First-principles data

DFT (LDA) predicts that TiSiO4 [F-43m, #216] has an E_form of -3.18 eV atom⁻¹.
GW (G0W0 from PBEsol) predicts that 3R-WS2 [R3m] (-3% biaxial strain in the (0001) plane) has a calculated E_g^dir of 2.679 eV. In the lab, unstrained WS2 (3R, R3m) shows a smallest direct gap of 2.06 eV (77 K, A exciton transition energy, exciton binding not added).
DFT-r2SCAN gives Y3Sc4N7 [R-3m, #166] (ordered R-3m structure with 43% unlike-atom pairs) a cell volume per atom of 12.8 Å³/atom.
DFT-PBEsol gives MnFeNi2 [C2/m, #12] (ε_[100] = -1%, uniaxial) (remark: not the ground state) a magnetic moment of 1.33 μB/atom.